{"formula": "ZnYAsO", "sg": "P4/nmm", "case": "300 K", "xc": "DFT (r2SCAN)", "lattice thermal conductivity [W/(m K)]": 5.4, "isotopically pure lattice thermal conductivity [W/(m K)]": 5.4, "lattice thermal conductivity in 100 nm grains [W/(m K)]": 3.9, "lattice thermal diffusivity [mm²/s]": 2.5, "isochoric heat capacity [MJ/(m³ K)]": 2.15, "heat capacity weighted anharmonic linewidth percent of frequency": 2.4}
{"formula": "Pt₂Nb", "sg": "Immm", "case": "600 K", "xc": "DFT (r2SCAN)", "remark": "metallic, and in good metals electrons carry most of the heat; by r2SCAN, their part is 59 W/(m K) at 300 K; the lattice part leaves out scattering by electrons, so may be too high", "lattice thermal conductivity (a) [W/(m K)]": 5.8, "lattice thermal conductivity (b) [W/(m K)]": 3.8, "lattice thermal conductivity (c) [W/(m K)]": 3.2}
{"formula": "ThCs₂F₆", "sg": "Immm", "case": "300 K", "xc": "DFT (r2SCAN)", "lattice thermal conductivity (a) [W/(m K)]": 2.4, "lattice thermal conductivity (b) [W/(m K)]": 1.2, "lattice thermal conductivity (c) [W/(m K)]": 0.93}
{"formula": "Zr₉S₂", "sg": "I4₁/amd", "case": "600 K", "xc": "DFT (r2SCAN)", "remark": "metallic, and in good metals electrons carry most of the heat; the lattice part leaves out scattering by electrons, so may be too high", "lattice thermal conductivity [W/(m K)]": 2.3, "isotopically pure lattice thermal conductivity [W/(m K)]": 2.4, "lattice thermal conductivity in 100 nm grains [W/(m K)]": 1.7, "lattice thermal diffusivity [mm²/s]": 1.2, "isochoric heat capacity [MJ/(m³ K)]": 1.94, "heat capacity weighted anharmonic linewidth percent of frequency": 1.8}
{"formula": "CaYbH2Cl2", "sg": "P4mm", "case": "at 600 K", "xc": "DFT (r2SCAN)", "lattice thermal conductivity [W/(m K)]": 1.4, "isotopically pure lattice thermal conductivity [W/(m K)]": 1.4, "lattice thermal conductivity in 100 nm grains [W/(m K)]": 1.2, "lattice thermal diffusivity [mm²/s]": 0.62, "isochoric heat capacity [MJ/(m³ K)]": 2.21, "heat capacity weighted anharmonic linewidth percent of frequency": 7.5}
{"formula": "RhSeF", "sg": "C2/m", "case": "at 600 K", "xc": "r2SCAN+rVV10", "lattice thermal conductivity [W/(m K)]": 7.4, "isotopically pure lattice thermal conductivity [W/(m K)]": 7.5, "lattice thermal conductivity in 100 nm grains [W/(m K)]": 5.8, "lattice thermal diffusivity [mm²/s]": 3.1, "isochoric heat capacity [MJ/(m³ K)]": 2.41, "heat capacity weighted anharmonic linewidth percent of frequency": 2.6}
{"formula": "TaCu₂AgSe₄", "sg": "P4̄2m", "case": "600 K", "xc": "r2SCAN+rVV10", "lattice thermal conductivity (a) [W/(m K)]": 2.0, "lattice thermal conductivity (b) [W/(m K)]": 2.0, "lattice thermal conductivity (c) [W/(m K)]": 1.3}
{"formula": "dicobalt germanide (Co₂Ge)", "sg": "Pnma", "case": "600 K", "xc": "DFT (r2SCAN)", "remark": "metallic, and in good metals electrons carry most of the heat; the lattice part leaves out scattering by electrons, so may be too high", "lattice thermal conductivity (a) [W/(m K)]": 1.7, "lattice thermal conductivity (b) [W/(m K)]": 2.9, "lattice thermal conductivity (c) [W/(m K)]": 2.3}
{"formula": "MnSrTeO₆", "sg": "P312", "case": "300 K", "xc": "r2SCAN+U", "lattice thermal conductivity [W/(m K)]": 10, "isotopically pure lattice thermal conductivity [W/(m K)]": 10, "lattice thermal conductivity in 100 nm grains [W/(m K)]": 6.8, "lattice thermal diffusivity [mm²/s]": 4.6, "isochoric heat capacity [MJ/(m³ K)]": 2.24, "heat capacity weighted anharmonic linewidth percent of frequency": 0.87}
{"formula": "PtAsS₄", "sg": "C2/m", "case": "600 K", "xc": "r2SCAN+rVV10", "remark": "metallic, and in good metals electrons carry most of the heat; the lattice part leaves out scattering by electrons, so may be too high", "lattice thermal conductivity [W/(m K)]": 3.5, "isotopically pure lattice thermal conductivity [W/(m K)]": 3.5, "lattice thermal conductivity in 100 nm grains [W/(m K)]": 2.9, "lattice thermal diffusivity [mm²/s]": 1.7, "isochoric heat capacity [MJ/(m³ K)]": 2.03, "heat capacity weighted anharmonic linewidth percent of frequency": 5.0}
{"formula": "CuCaGe₂O₆", "sg": "P2₁/c", "case": "600 K", "xc": "DFT (r2SCAN)", "lattice thermal conductivity (a) [W/(m K)]": 2.0, "lattice thermal conductivity (b) [W/(m K)]": 1.9, "lattice thermal conductivity (c) [W/(m K)]": 2.4}
{"formula": "KAs₄O₆I", "sg": "P6/mmm", "case": "300 K", "xc": "r2SCAN+rVV10", "lattice thermal conductivity (a) [W/(m K)]": 5.5, "lattice thermal conductivity (b) [W/(m K)]": 5.5, "lattice thermal conductivity (c) [W/(m K)]": 0.65}
{"formula": "Fe₂ScSi₂", "sg": "Pbcm", "case": "600 K", "xc": "DFT (r2SCAN)", "lattice thermal conductivity [W/(m K)]": 7.5, "isotopically pure lattice thermal conductivity [W/(m K)]": 7.6, "lattice thermal conductivity in 100 nm grains [W/(m K)]": 5.9, "lattice thermal diffusivity [mm²/s]": 2.5, "isochoric heat capacity [MJ/(m³ K)]": 3.03, "heat capacity weighted anharmonic linewidth percent of frequency": 1.2}
{"formula": "Li2CdSiO4", "sg": "Pmn21", "case": "at 300 K", "xc": "DFT (r2SCAN)", "lattice thermal conductivity [W/(m K)]": 6.7, "isotopically pure lattice thermal conductivity [W/(m K)]": 6.9, "lattice thermal conductivity in 100 nm grains [W/(m K)]": 4.0, "lattice thermal diffusivity [mm²/s]": 2.5, "isochoric heat capacity [MJ/(m³ K)]": 2.64, "heat capacity weighted anharmonic linewidth percent of frequency": 1.8}
{"formula": "Y₂SeS₂", "sg": "Immm", "case": "300 K", "xc": "r2SCAN+rVV10", "lattice thermal conductivity (a) [W/(m K)]": 12, "lattice thermal conductivity (b) [W/(m K)]": 8.4, "lattice thermal conductivity (c) [W/(m K)]": 5.5}
{"formula": "Sr3CaSe4", "sg": "Cmmm", "case": "at 300 K", "xc": "r2SCAN+rVV10", "lattice thermal conductivity (a) [W/(m K)]": 9.1, "lattice thermal conductivity (b) [W/(m K)]": 8.2, "lattice thermal conductivity (c) [W/(m K)]": 10}